Computed values

Crystal  System  Functional  Remark  Result
a-In–Ga–Zn–O with cation ratio In:Ga:Zn = 3:1:2  Ga atom (neighbours O at 1.82, 1.89, 2.00 and 2.20 Å; H at 1.64 Å; nearest metal In at 3.00 Å; 1.64 Å from the defect) at an O vacancy with one H 2.0 Å away (charge -1; as H on metal; the missing O was bonded to 3 In; the metals nearest to the vacant site are In at 1.7 Å, In at 1.7 Å, In at 2.2 Å, Ga at 3.6 Å and Ga at 3.6 Å)  LAK ΔSCF on r²SCAN geometries  not checked against measurements; a learned potential made the glass; metals trap two of the electrons, and in HSE06 such forms are almost never as stable as charge +1; without the cell's charged background, about 0.2 eV higher per unit of positive charge  ΔEB(Ga 2p) with respect to the pristine-film Ga average -0.27 eV
a-Ga-Zn-O (cation ratio Ga:Zn = 5:1)  Ga atom (neighbours O at 1.83, 1.84 and 1.91 Å; H at 1.55 Å; nearest metal Ga at 2.98 Å; 1.55 Å from the defect) at interstitial H (charge -1; as H on metal; nearest metals Ga at 1.6 Å, Zn at 2.2 Å, Zn at 2.8 Å, Ga at 2.9 Å and Ga at 3.0 Å)  HSE06 ΔSCF on r²SCAN geometries  not checked against measurements; a learned potential made the glass; usually not the lowest form at this charge; without the cell's charged background, about 0.2 eV higher per unit of positive charge  ΔEB(Ga 2p) with respect to the pristine-film Ga average -0.07 eV
a-In-Ga-O (cation ratio In:Ga = 1:1)  Ga atom (neighbours O at 1.82, 1.91, 1.94 and 2.03 Å; H at 1.62 Å; nearest metal Ga at 2.99 Å; 1.62 Å from the defect) at interstitial H (charge -1; as H on metal; nearest metals Ga at 1.6 Å, In at 2.0 Å, Ga at 2.7 Å, In at 2.7 Å and Ga at 3.3 Å)  r²SCAN ΔSCF  not checked against measurements; a learned potential made the glass; usually not the lowest form at this charge; without the cell's charged background, about 0.2 eV higher per unit of positive charge  ΔEB(Ga 2p) with respect to the pristine-film Ga average -0.34 eV
a-In–Ga–Zn–O with cation ratio In:Ga:Zn = 1:2:1  metal with a share of the trapped electrons at an O vacancy holding one H (charge -1; with two electrons trapped on metals)  r²SCAN ΔSCF  not checked against measurements; a learned potential made the glass; without the cell's charged background, about 0.2 eV higher per unit of positive charge; some sites may ionize in a larger cell; some sites aren't minima in HSE06; some sites include a lasting rearrangement of the glass; most sites are probably less stable than at charge +1  Ga 2p XPS binding-energy shift from the element's average in the defect-free film (mean over 21 Ga-occupied sites) -0.65 eV; lowest shift in Ga 2p core-electron binding energy (ΔCEBE) among 21 gallium sites, measured from the gallium mean in the defect-free film -1.05 eV; Ga 2p BE shift vs. the defect-free film's Ga mean (highest of 21 sites occupied by Ga) -0.34 eV; In 3d XPS binding-energy shift from the element's average in the defect-free film (mean over 22 In-occupied sites) -0.50 eV; lowest shift in In 3d core-electron binding energy (ΔCEBE) among 22 indium sites, measured from the indium mean in the defect-free film -0.88 eV; In 3d BE shift vs. the defect-free film's In mean (highest of 22 sites occupied by In) 0.15 eV